First-principles data

## Mg5TeSe4 (space group P3m1), at 300 K
r2SCAN+rVV10 results
κL ∥ a (within one 100 nm grain): 7.4 W/(m·K)
b-axis κph within one 100 nm crystallite: 7.4 W/(m·K)
κL ∥ c (within one 100 nm grain): 2.4 W/(m·K)

## SrIn2As2 (space group P63/mmc), at 300 K
r2SCAN+rVV10 results
κL ∥ a (within one 100 nm grain): 3.8 W/(m·K)
b-axis κph within one 100 nm crystallite: 3.8 W/(m·K)
κL ∥ c (within one 100 nm grain): 2.5 W/(m·K)

## tetragonal GaCrTeO₆ (space group No. 102), calculated at 300 K
r2SCAN+U results
κL ∥ a (within one 100 nm grain): 14 W/(m·K)
b-axis κph within one 100 nm crystallite: 14 W/(m·K)
κL ∥ c (within one 100 nm grain): 13 W/(m·K)

## Y6UO12 (space group R-3), at 300 K
r2SCAN results
κL ∥ a (within one 100 nm grain): 3.0 W/(m·K)
b-axis κph within one 100 nm crystallite: 3.0 W/(m·K)
κL ∥ c (within one 100 nm grain): 3.7 W/(m·K)

## PtCrSbO6 (space group P42nm), at 600 K
r2SCAN+U results
κL ∥ a (within one 100 nm grain): 8.6 W/(m·K)
b-axis κph within one 100 nm crystallite: 8.6 W/(m·K)
κL ∥ c (within one 100 nm grain): 10 W/(m·K)

## α-PbO2-type zinc difluoride, calculated at 300 K
r2SCAN results
κL ∥ a (within one 100 nm grain): 3.9 W/(m·K)
b-axis κph within one 100 nm crystallite: 3.9 W/(m·K)
κL ∥ c (within one 100 nm grain): 4.5 W/(m·K)

## green phase Y211, calculated at 300 K
r2SCAN results
κL ∥ a (within one 100 nm grain): 2.5 W/(m·K)
b-axis κph within one 100 nm crystallite: 3.5 W/(m·K)
κL ∥ c (within one 100 nm grain): 2.3 W/(m·K)

## monoclinic WO(P₂O₇) (space group No. 12), calculated at 300 K
r2SCAN+rVV10 results
κL ∥ a (within one 100 nm grain): 0.92 W/(m·K)
b-axis κph within one 100 nm crystallite: 5.5 W/(m·K)
κL ∥ c (within one 100 nm grain): 4.0 W/(m·K)

## Rb2Nb6VCl18 (space group R-3), at 300 K
r2SCAN+U results
κL ∥ a (within one 100 nm grain): 0.86 W/(m·K)
b-axis κph within one 100 nm crystallite: 0.86 W/(m·K)
κL ∥ c (within one 100 nm grain): 0.95 W/(m·K)

## schafarzikite-type MgSb₂O₄, calculated at 600 K
r2SCAN results
κL ∥ a (within one 100 nm grain): 1.6 W/(m·K)
b-axis κph within one 100 nm crystallite: 1.6 W/(m·K)
κL ∥ c (within one 100 nm grain): 2.5 W/(m·K)

## monoclinic Sr₂ZnPN (space group No. 11), calculated at 300 K
r2SCAN results
κL ∥ a (within one 100 nm grain): 2.4 W/(m·K)
b-axis κph within one 100 nm crystallite: 4.3 W/(m·K)
κL ∥ c (within one 100 nm grain): 2.1 W/(m·K)

## orthorhombic AIS, calculated at 300 K
r2SCAN results
κL ∥ a (within one 100 nm grain): 0.62 W/(m·K)
b-axis κph within one 100 nm crystallite: 0.62 W/(m·K)
κL ∥ c (within one 100 nm grain): 0.73 W/(m·K)

## monoclinic silver magnesium fluoride (Ag₂MgF₈) (space group No. 14), calculated at 600 K
r2SCAN results
κL ∥ a (within one 100 nm grain): 1.4 W/(m·K)
b-axis κph within one 100 nm crystallite: 0.62 W/(m·K)
κL ∥ c (within one 100 nm grain): 1.3 W/(m·K)

## CaZrO3 (space group Cmcm), at 300 K
r2SCAN results
κL ∥ a (within one 100 nm grain): 9.8 W/(m·K)
b-axis κph within one 100 nm crystallite: 2.7 W/(m·K)
κL ∥ c (within one 100 nm grain): 4.6 W/(m·K)

## Cu2GaAlTe4 (space group I-4), at 600 K
r2SCAN+rVV10 results
κL ∥ a (within one 100 nm grain): 2.7 W/(m·K)
b-axis κph within one 100 nm crystallite: 2.7 W/(m·K)
κL ∥ c (within one 100 nm grain): 2.5 W/(m·K)

## monoclinic KPrSiS₄ (space group No. 4), calculated at 300 K
r2SCAN+rVV10 results
κL ∥ a (within one 100 nm grain): 0.80 W/(m·K)
b-axis κph within one 100 nm crystallite: 0.98 W/(m·K)
κL ∥ c (within one 100 nm grain): 0.53 W/(m·K)